Simulation summary

| Crystal | Space group | System | Method | Remark | Result |
|---|---|---|---|---|---|
| ScBe2B | Cmcm, no. 63 | spin-orbit: if heavy | linear response in r²SCAN | - | electron-phonon coupling λ 0.46 |
| 3C-SiC | F-43m | carriers: electrons | a thermal average over PBEsol's bands (fitted to HSE06's) | - | electrons' conductivity mass on HSE06's bands 0.290 mₑ |
| wurtzite GaN | P63mc | temperature: 500 | r2SCAN | - | lattice thermal conductivity in its best direction at 500 K by the Boltzmann equation in r2SCAN 125.75 W/(m K); mean lattice thermal conductivity with one isotope of each element at 500 K by the Boltzmann equation in r2SCAN 149.12 W/(m K); share of the heat-carrying phonons' scattering that is by four-phonon collisions at 500 K by the Boltzmann equation in r2SCAN 14.0 %; free path beyond which half of the heat is carried at 500 K by the Boltzmann equation in r2SCAN 185.8 nm; lattice thermal conductivity along a at 500 K by the Boltzmann equation in r2SCAN 125.27 W/(m K); lattice thermal conductivity along b at 500 K by the Boltzmann equation in r2SCAN 125.27 W/(m K) |
| TiTeSe | P3m1, no. 156 | - | r²SCAN+rVV10 | - | volume 24.8 Å³ per atom |
| Be6GeO8 | P-42m | temperature: 300 | r2SCAN | - | lattice thermal conductivity in its best direction at 300 K by the Boltzmann equation in r2SCAN 77.19 W/(m K); mean lattice thermal conductivity with one isotope of each element at 300 K by the Boltzmann equation in r2SCAN 74.50 W/(m K); share of the heat-carrying phonons' scattering that is by four-phonon collisions at 300 K by the Boltzmann equation in r2SCAN 1.9 %; free path beyond which half of the heat is carried at 300 K by the Boltzmann equation in r2SCAN 128.4 nm; lattice thermal conductivity along a at 300 K by the Boltzmann equation in r2SCAN 77.19 W/(m K); lattice thermal conductivity along b at 300 K by the Boltzmann equation in r2SCAN 77.19 W/(m K) |
| LiYGe2Se4 | Cm, no. 8 | (001) facet | r2SCAN | - | surface energy 0.44 J/m² |
| YPdSi2 | Cmcm, no. 63 | (021) facet | r²SCAN+rVV10 | - | work function 3.28 eV |
| Cd3I5Cl | P31m, no. 157 | - | HSE06 with spin-orbit coupling where it matters, over all directions | - | electron effective mass 0.61 electron masses |
| ZrRuSi2 | Cmcm, no. 63 | - | r2SCAN | - | bulk modulus 187 GPa |
| NaNdF4 | P3, no. 143 | - | HSE06 | 4f levels left out | calculated least direct gap 9.66 eV; calculated band gap with spin-orbit coupling 9.63 eV |
| CaGe2S2 | P-3m1, no. 164 | - | r²SCAN with spin-orbit coupling | - | inversion energy by r2SCAN (negative if inverted) -0.11 eV |
| In3O4 | Fd-3m | (111) surface | r2SCAN | - | surface energy 0.40 J/m² |